Calculated properties

crystal & system & functional & remark & result \\
\hline
hydroxylated α-cristobalite SiO$_2$(101) (4.9 single silanols/nm²) & MoCl5 adsorbed on a full inhibitor layer of (dimethylamino)trimethylsilane (bound by SiMe3(NMe2) + H* → SiC3H9* + C2H7N; 2.5 per nm²), less one molecule per cell,, 1.63 nm² surface unit cell & optB88-vdW//r²SCAN+rVV10 & not checked against measurements & molecular ΔE$_{ads}$ (negative for binding) -0.98 eV \\
amorphous WO3 with 4.1 OH per nm² (a model of tungsten's native oxide), carrying the product of O-H* + Ru(dmbd)(CO)3 → O-Ru(CO)3(dmbd·H)* & reaction Ru(CO)3(dmbd·H)* + H2 → RuH(CO)3(dmbd·H)* + H* (with that H on an atom that held the fragment), 1.46 nm² surface unit cell & ωB97M-V//r²SCAN+rVV10 & not checked against measurements; an unconfirmed saddle; one patch of a glass that a learned potential made & activation barrier relative to the adsorbed state 1.16 eV; transition-state energy relative to the separated reactants 1.05 eV \\
clean (0001) facet of Ru & bis(cyclopentadienyl)dimethylhafnium adsorbed on a full inhibitor layer of trimethoxy(propyl)silane (bound by Si(nPr)(OMe)3 → SiC6H15O3* + ½ H2; 1.9 per nm²), 1.57 nm² surface unit cell & transition-state theory on r²SCAN+rVV10 & not checked against measurements; with estimated vibrations & Arrhenius desorption activation energy of the intact molecule at 250 °C 0.57 eV; base-10 logarithm of the Arrhenius A factor for non-dissociative desorption in s⁻¹ at 250 °C 17.8; log10 of the first-order rate constant for molecular desorption in s⁻¹ at 150 °C 10.9; log10 of the first-order rate constant for molecular desorption in s⁻¹ at 250 °C 12.3 \\
a-HfO$_2$ (6.7 OH/nm²) & reaction Hf(NMe2)4 → HfC8H24N4(H)* (in which the surface's O-H bond parts, with what it took from the surface in brackets; Hf(NMe2)4 = tetrakis(dimethylamido)hafnium) at a full inhibitor layer of butanoic acid (bound by nPrCOOH + OH* → C4H7O2* + H2O; 5.0 per nm²), surface cell area 1.19 nm², p = 10 Pa & transition-state theory on ωB97M-V//r²SCAN+rVV10 & not checked against measurements; a higher saddle may lie on the way; a surface atom is drawn up, over an unknown barrier; an unconfirmed saddle; one patch of a glass that a learned potential made; with estimated vibrations & log10[k(250 °C)/s⁻¹] for the adsorbed precursor state reacting -22.2 \\